crystalline CuBr [F-43m], etch reaction CuBr(s) + Hhfac(g) → Cu(hfac)(g) + HBr(g) | HSE06-D3(BJ)//r2SCAN+rVV10 (remark: only r2SCAN+rVV10 has a lab check's verdict) | ΔE_rxn per atom removed (overall reaction): 2.97 eV
dissociation of adsorbed Ir(CH2CHCH2)3 into adsorbed Ir(CH2CHCH2)2(CH2CCH2) and H on CH2CHCH2-precovered Ir(211) (2.2 CH2CHCH2 per nm²), lateral cell area: 1.82 nm² | harmonic transition-state theory on RPBE//rev-vdW-DF2 (remark: may be too fast, as any rise to the separated fragments isn't counted; the reactant is unbound in this method, so this means little) | log10 k_f(200 °C) in s⁻¹: 3.8 | log10 k_f(300 °C) in s⁻¹: 5.4 | log10 k_f(400 °C) in s⁻¹: 6.5
SiH(NMe2)3 adsorbed on hydroxylated rutile SnO2(110), with 4.7 terminal OH and 4.7 bridging OH per nm², coverage 0.78 × 10¹⁴ cm⁻², molecular state | r2SCAN+rVV10 (remark: at best metastable, as a reacted form is lower in r2SCAN+rVV10) | shortest donor-H-to-acceptor distance in O-H···N hydrogen bonds from the surface: 1.80 Å | largest change in silicon-nitrogen bond length on adsorption: 0.039 Å | largest change in carbon-nitrogen bond length on adsorption: 0.023 Å
indium antimonide [#216], Li interstitial at the (111) intrinsic stacking fault, charge q = +1, vs. its ground-state bulk site on the polar fault's lower-energy side | r2SCAN (VASP) (remark: not checked against measurements; uncertain by about 0.005 eV from the potential step across the fault) | site energy at 9.0 Å from the fault center toward the cation face, next to 4 In and 6 Sb: 0.159 eV
Cu(hfac)(vtms) adsorbed on Al-terminated θ-CuAl2(001) precovered with 5.5 C2H5 per nm², 1.83 nm² cell, hfac: hexafluoroacetylacetonate, vtms: vinyltrimethylsilane, SiC5H12 | optB88-vdW//rev-vdW-DF2 (remark: the same calculation in rev-vdW-DF2 missed its lab check on clean surfaces; the surface itself rearranges; it may split as it lands) | E_ads (negative if bound): -1.22 eV
niobium trialuminide [#139], D022, uniaxial [001] tension under a fixed hydrostatic pressure of 4 GPa, all other stress components relaxed, stress and strain taken as increments from the hydrostatic state | r2SCAN | d(Al–Al) (most elongated Al–Al bond, tensile strain ε = 12.5%): 3.037 Å | d(Al–Al) (most elongated Al–Al bond, tensile strain ε = 15%): 3.077 Å
H3PO4-mediated cleavage of the Si–N bond in the Si-rich SiN_x cluster Si(SiH3)2(NH2)–NHSiH3 in aqueous solution, 3 extra explicit H2O, [etchant] = 1 M, associative pathway | PBE0-D3(BJ)/SMD//B3LYP-D4 (remark: this method missed its lab check) | relative Gibbs energy of the pre-reactive complex (25 °C, separated reactants as zero): -6.9 kJ/mol | ΔG(INT1, adduct) at 25 °C relative to separated reactants: -17.5 kJ/mol | relative Gibbs energy of TS2 (hydrogen transfer, 25 °C, separated reactants as zero): -11.0 kJ/mol | Gibbs free energy of the second intermediate (adduct) relative to the separated reactants at 25 °C: -28.1 kJ/mol | free energy of the product complex with respect to the isolated reactants at 25 °C: -23.6 kJ/mol
atomic Cl on the Cu(100) surface, 1.7 Cl atoms/nm², most stable site | RPBE on rescaled rev-vdW-DF2 geometries (remark: the same calculation in rev-vdW-DF2 missed its lab check on pure metals) | E_ads of Cl vs. HCl(g) − ½ H2(g), negative if exothermic: -0.83 eV
RuAl(110)/Pca2_1-ZrO2(001)/RuAl(110) heterostructure under short-circuit boundary conditions, 8 cation planes thick, CsCl-type RuAl strained to fit the film, abrupt single-domain model, polarization counted from cubic fluorite, polarized from bottom to top, with one O moved from the film's outermost layer into the electrode at the bottom interface, one per 80 Å², neutral cell | PBEsol on r2SCAN+rVV10 geometries (remark: the same calculation in r2SCAN+rVV10 missed its lab check) | total-energy change for uptake of that oxygen atom by the electrode: 2.35 eV
Al(CH3CH(CH2)CH3)Cl on the Al-terminated NiAl(100) surface | rev-vdW-DF2 (remark: this method missed its lab check) | formation energy relative to Al(s), CH4(g), HCl(g) and H2(g): -0.25 eV
HZO [#7], C_O–La_Zr pair, polar orthorhombic phase, Hf and Zr in alternate (001) planes, charge 0, spin 1/2, on the O site with 1 Hf and 2 Zr at a mean 2.11 Å, about C1 symmetry, nucleus: O with 1 C at 1.44 Å, 2 Hf at 2.28 to 2.37 Å and 2 Zr at 2.37 to 2.38 Å, 1.44 Å from the atom with the most spin | r2SCAN on HSE06 geometries (remark: in a test radical the isotropic part was over 25% off the all-electron value) | a_iso(¹⁷O): -21.4 MHz | ¹⁷O dipolar hyperfine coupling T (A∥ = a_iso + 2T): -14.1 MHz
alpha-alumina [#167], C_Al–Y_Al pair, charge 0, spin 1/2, about C1 symmetry, nucleus: O with 1 C at 1.38 Å and 3 Al at 1.95 to 2.18 Å, 1.38 Å from the atom with the most spin | HSE06 | N_p↑ − N_p↓ in the atom's PAW sphere: 0.041 electrons
clean MgO(100), C atom (bonded to 3 H and N; one of 8 alike) of intact adsorbed Sn(NMe2)4, surface coverage 0.71 nm⁻² | PBEsol ΔSCF on r2SCAN+rVV10 geometries (remark: not checked against measurements) | XPS chemical shift of C 1s relative to carbon bonded to 3 H and N in gaseous tetrakis(dimethylamino)tin: -0.81 eV
Ta substituting for W at the (114)[1-10] symmetric tilt grain boundary in C11b WSi2, one solute atom per 0.82 nm² | PBEsol (remark: not checked against measurements) | Rice-Wang change in work of separation per solute atom, solute at its most stable site on either fracture surface (negative if embrittling): -0.04 eV
bilayer of GaSe-type Ga2SeTe (Te-Ga-Ga-Se from the bottom) on SnSe2 in AbC BaaB stacking, stacking listed bottom to top, anions in uppercase, layers strained to a common in-plane lattice constant | optB86b-vdW (remark: not checked against measurements; rough, as the gap is nearly or fully closed; sensitive to the choice of valence shells) | energy relative to AbC AccA stacking: 16.58 meV per unit cell | interlayer distance between facing atomic planes: 3.234 Å
the aqueous cleavage of the Ga-N bond of GaF2(H2O)-NHGa(OH)2(H2O) (a cluster model of GaN) by F⁻, 3 further explicit waters, etchant at 1 mol/L, a path on which the metal first binds the new group | ωB97M-V/C-PCM//B3LYP-D4 (remark: this method missed its lab check; the change with temperature is unreliable; the metal has fewer neighbors than in many solids, so may react far more easily than its film; the metal may hold too few waters; ωB97M-V's barriers on metals are below measured ones; forms with a further bridge, which can be much lower, were left out) | log10(k_Eyring/s⁻¹) per bond at 80 °C with 1 mol/L etchant: 4.1
ZrO2:Ge,Ti (6.25 and 6.25 cat%, respectively) in the monoclinic P21/c phase, unstressed, disorder represented by a single Zr28Ge2Ti2O64 quasirandom cell | r2SCAN+rVV10 | density ρ: 5.731 g/cc | effective polar phonon frequency ω_eff: 331 cm-1
reactant complex of the gas-phase abstraction Rh(Me-amd)(CO)2 + Br → Rh(CH3NC(CH2)NCH3)(CO)2 + HBr, doublet; Me-amd: N,N'-dimethylacetamidinate | ωB97X-D3(BJ) | scissile C–H bond distance: 1.10 Å | Mayer bond order for the carbon–hydrogen bond that undergoes cleavage in the reaction: 0.93 | Br–H distance (bond formed in the reaction): 3.45 Å | MBO of the Br–H bond that forms in the reaction: 0.00
bare Rh(111) surface, ordered monolayer of the alcohol C4H10O (R-OH → RO* + ½ H2, R = butyl), packing density 4.6 molecules/nm², 2 per supercell | optB88-vdW on rev-vdW-DF2 geometries (remark: not checked against measurements; noisy by about 0.05 eV) | bare-surface work function Φ_0: 5.47 eV
α-AlF3(01-12) + 1 AlF3, reaction Al* + 3 F* + 2 Hacnac(g) → AlF(acnac)2(g) + 2 HF(g) (acnac = 4-iminopent-2-en-2-olate) at the added Al atom (originally bonded to 5 F), A = 1.92 nm² per surface cell | rev-vdW-DF2//r2SCAN+rVV10 (remark: r2SCAN+rVV10 missed its lab check on which materials etch) | ΔE_rxn per atom removed (overall reaction): 2.16 eV
heavily Zn-doped InAlP2 (P-4m2) with 6.25% substitution on the Al sublattice (6.8×10²⁰ cm⁻³), atomically ordered alloy, neutral dopants on a regular lattice, r2SCAN cell of the dopant-free crystal, SOC off | HSE06 on r2SCAN geometries (remark: this method missed its lab check) | optical effective mass of the valence-band holes: 0.633 m0 | bare free-carrier plasmon energy: 1.22 eV
amorphous In-Ga oxide (In:Ga = 2:1), O atom (bonded to 3 In; 2.86 Å from the defect) at an O vacancy (charge +2; the missing O was bonded to 2 In and 1 Ga; nearest metals Ga at 2.0 Å, In at 2.2 Å, In at 2.6 Å, In at 3.0 Å and Ga at 3.4 Å) | r2SCAN (remark: such values missed their lab check; a learned potential made the glass) | C_Q(¹⁷O): 3.84 MHz | electric field gradient asymmetry parameter: 0.54
amorphous In-Zn oxide (In:Zn = 1:2), O atom (bonded to 1 In and 3 Zn; 3.19 Å from the defect) at an O vacancy holding one H (charge -1; as H on metal; the missing O was bonded to 2 In and 2 Zn; nearest metals Zn at 1.9 Å, In at 2.1 Å, In at 2.3 Å, Zn at 2.7 Å and Zn at 3.2 Å) | HSE06 on r2SCAN geometries (remark: such values missed their lab check; a learned potential made the glass; it may ionize in a larger cell; metals trap two of the electrons, and in HSE06 such forms are almost never as stable as charge +1) | C_Q(¹⁷O): 2.00 MHz
diamond cubic Si [Fd-3m], interstitial Ta, charge +2, 3 unpaired electrons, no free-carrier scattering, 1e20 defects/cm³ | r2SCAN + T-matrix and Boltzmann transport (remark: this method missed its lab check on dopants that give free carriers; leaves out scattering by the defect's spin or reorientation) | mean inverse phonon lifetime at 1 THz from defect-induced force-constant changes alone: 0.017 ns⁻¹ | mean inverse phonon lifetime at 1.5 THz from defect-induced force-constant changes alone: 0.10 ns⁻¹ | mean inverse phonon lifetime at 2 THz from defect-induced force-constant changes alone: 0.40 ns⁻¹ | mean inverse phonon lifetime at 3 THz from defect-induced force-constant changes alone: 5.6 ns⁻¹ | mean inverse phonon lifetime at 4 THz from defect-induced force-constant changes alone: 81 ns⁻¹ | mean inverse phonon lifetime at 6 THz from defect-induced force-constant changes alone: 160 ns⁻¹